formula, system, functional, remark, harmonic wavenumber (intensity-weighted mean) [cm-1], anharmonic wavenumber (Morse estimate) [cm-1], harmonic wavenumber with D in place of H [cm-1]
α-cristobalite SiO2(101) with 4.9 single silanols per nm², "band of the symmetric C-H stretch of CH3 bonded to Si (3 modes per cell) at the reacting site before the step O-SiMe3* + SiH(NMe2)3 → O-SiH(NMe2)2* + SiMe3(NMe2) (earlier: SiMe3(NMe2) binds at O-H and loses NMe2 as HNMe2), 1.6 nm² cell", r2SCAN+rVV10, such values missed their lab check in r2SCAN+rVV10, 3008, 2882, 2162